In₄AlGa₃As₄Sb₄ (space group R3m) by PBEsol+D3(BJ) (remark: doubtful: it includes the strain energy of another functional's geometry) -> energy of mixing from InGaAsSb and InAlAsSb in the R3m structure 0.600 meV/atom